CaRh2O6 (space group P-31m)
functional: PBEsol
volume: 12.4 Å³/atom